Calculated properties

| Compound | Space group | System | Method | Remark | Result |
|---|---|---|---|---|---|
| RuRhCoAl(11-20) surface | P3m1, no. 156 | 8.2 Å thick layer | r2SCAN meta-GGA | - | net moment 0.86 μB/atom |
| BaSrCa2Sb2O | Imm2, no. 44 | - | r2SCAN meta-GGA | - | bulk modulus 38 GPa |
| CdHg5Te6 | P31m, no. 157 | - | PET-OMAD-S (machine-learned potential) | - | shear modulus (Hill average) 10.64 GPa; Young's modulus (Hill average) 29.22 GPa; highest zone-centre vibration of the computed cell 146.2 cm⁻¹; energy of mixing from CdTe and HgTe in the P63mc structure 1.934 meV/atom; Poisson's ratio (Hill average) 0.373; longitudinal speed of sound in a polycrystal 2.643 km/s |
| NaCl-type neptunium nitride(001) surface | - | 9.6 Å thick layer | DFT-LDA | - | density of states within about 0.2 eV of the Fermi level 2.644 states/eV per atom; spin polarisation near the Fermi level 81.55 % |
| Ti3Ni4Ge2SnSi | Imm2, no. 44 | - | SevenNet-l3i5 (machine-learned potential) | doubtful: the cell and its end members may not have kept one structure | energy of mixing from Ti3Ni4Ge2Si2 and Ti3Ni4Ge2Sn2 in the Immm structure -5.412 meV/atom |
| InGeS3 | C2/m, no. 12 | 2D sheet, layer count 1 | HSE06+D3(BJ) | - | ionization energy 6.14 eV |
| hcp hafnium(0001) surface | P6_3/mmc, no. 194 | 12.5 Å thick layer | rSCAN | doubtful: it includes the strain energy of another functional's geometry | surface energy 1.90 J/m2 |
| TaWMo2(010) surface | Imm2, no. 44 | 9.0 Å thick layer | TM | - | density of states within about 0.2 eV of the Fermi level 0.703 states/eV per atom |
| Zr2TaSe2S3Te | Cm, no. 8 | - | r²SCAN+D3(BJ) | - | energy of formation -1.39 eV/atom |
| InAlSe2(001) surface | C2/c, no. 15 | 9.8 Å thick layer | DFT (PBEsol) | - | ionization energy 4.72 eV |
| Nb2SnO6 | C2/m | - | HSE06 hybrid DFT | - | mean distance from Nb to its 6 nearest neighbours 2.016 Å |
| InAsS3 | Pnma, no. 62 | Sb dopant on an As site, 1-in-8 replacement | SevenNet-0+D3(BJ) (machine-learned potential) | - | substitution energy -0.63 eV |
| Ba2ScP2 | C2/c | neutral Ba vacancy, 30-atom cell, from the pure elements | r2SCAN meta-GGA | - | defect formation energy 1.12 eV |
| HgZn3STe3 | P3m1, no. 156 | - | HSE06 hybrid DFT | doubtful: it includes the strain energy of another functional's geometry | energy of formation -0.53 eV/atom |
| Pt3Ni2Au(110) surface | P4/mmm, no. 123 | 5.8 Å thick layer | v2-sregTM | - | density of states within about 0.2 eV of the Fermi level 1.254 states/eV per atom; spin polarisation near the Fermi level -38.04 %; largest spin moment on one atom 0.996 μB |
| Ti5Ru6Sb | Immm | - | r2SCAN meta-GGA | - | lattice constant a 4.359 Å; lattice constant b 6.168 Å; lattice constant c 13.11 Å; density 9.113 g/cm³; mean distance to the nearest neighbour 2.647 Å; shortest distance between two atoms 2.637 Å |
| kesterite copper zinc germanium sulfide | - | Na dopant on a Ge site, 1-in-4 replacement | DFT (PBEsol) | - | substitution energy 1.24 eV |
| Fe8Zn | I4/mmm, no. 139 | neutral vacancy on the Fe sublattice (14-fold site), simulation box of 27 atoms | HSE06 hybrid DFT | - | density of states within about 0.4 eV of the Fermi level 0.391 states/eV per atom; spin polarisation near the Fermi level -43.67 %; net spin moment of the cell 64.02 μB; largest spin moment on one atom 3.045 μB |
| Fr2NaAlCl6 | Fm-3m, no. 225 | - | DFT (PBEsol) | - | mean electron mass 0.41 m_e |
| Hf2ZrTiN2 | Amm2, no. 38 | - | r2SCAN meta-GGA | - | lattice constant a 3.210 Å; lattice constant b 7.535 Å; lattice constant c 7.338 Å |
| HgZnTe2 | P2 | Au substituting for Hg (site 1 of 2), 1 in 6 | r2SCAN meta-GGA | - | lattice constant a 6.331 Å; lattice constant b 6.254 Å; lattice constant c 9.996 Å; mean distance from the doped site to its 4 nearest neighbours 2.736 Å; change in volume per atom -1.505 % |
| Au2Ag3 | - | (100)-oriented film, ≈10-Å-thick layer | SG4 | - | work function 4.66 eV |
| Fr4Mg2Se3S | Cm | - | DFT (PBEsol) | - | volume 36.6 Å³/atom |
| CaLaPd2As2 | P-3m1 | neutral As vacancy, 24-atom cell | optB88-vdW | doubtful | density of states within about 0.4 eV of the Fermi level 0.350 states/eV per atom |